Q: What does MACE-MPA-0 (machine-learned potential) give for AlNdSi2 (P-3m1, #164)?
A: The mean atomic volume is 21 Å³/atom.

Task: estimate the DFT (LDA) result for tongbaite (C2Cr3) (external pressure of 4.5 GPa).
Answer: electronic DOS in a window of about ±0.4 eV centered on the Fermi energy 0.690 states/eV per atom

Task: estimate the DFT-PBEsol result for HgS2Zn (P63mc, #186).
Answer: formation energy from the elements -0.5 eV/atom

Task: estimate the DFT-PBEsol result for O12Sc6W (R-3, #148) (uniaxial [1-100] strain of +1%) (remark: doubtful).
Answer: average electron effective mass 4.06 mₑ